{"formula": "Si0.25Ge0.75(001)-2×1 (clean)", "case": "band of the wag of SiH2 bonded to two Si (mixed with the twist of SiH2 bonded to two Si; one mode per cell) at the reacting site after the step Si2H6(g) → Si2H5* + H* (at the two atoms of one dimer (bare Si and bare Si)), 2.5 nm² cell", "xc": "r2SCAN+rVV10", "remark": "not checked against measurements; the product may have lower forms", "IR intensity per cell with the field normal to the surface [km/mol]": 3.5}
{"formula": "fluorine–oxygen-vacancy complex in the vicinity of the Ge(001)–Al2O3 interface", "case": "0.4 Å into the amorphous Al2O3 from interface 1, the upper (001) face of Ge against Al2O3", "xc": "HSE06", "remark": "one site in one model; one charge is only metastable; includes a wider rearrangement of the stack; its depth differs with its charge; this method missed its lab check", "(-1/-2) charge transition level above the Ge VBM [eV]": 1.02, "(-1/-3) charge transition level above the Ge VBM [eV]": 0.89}
{"formula": "amorphous phase of In-Ga-Zn-O with 3:1:1 cation stoichiometry", "case": "In atom (bonded to 5 O; to 6 O without the defect; 2.58 Å from the defect) at interstitial H (charge -1; as a hydroxyl; nearest metals Zn at 2.4 Å, In at 2.6 Å, Ga at 2.6 Å, In at 2.7 Å and In at 2.9 Å)", "xc": "r²SCAN", "remark": "such values missed their lab check, which had only other elements; a learned potential made the glass; metals trap two of the electrons, and in HSE06 such forms are almost never as stable as charge +1; includes a lasting rearrangement of the glass", "¹¹⁵In C_Q [MHz]": 186, "EFG asymmetry parameter η": 0.68}
{"formula": "a Ti vacancy in a stack of amorphous HfO2 between TiN(001) electrodes with 5.2 more O per nm²", "case": "4.3 Å inside the electrode from interface 1, at a site bonded to 6 N, 8.6×10¹³ per cm²", "xc": "HSE06", "remark": "one site in one model; a hybrid's energy for a metal is a doubtful reference; not checked against measurements", "formation energy at the electrode's Fermi level against hcp Ti [eV]": 3.04}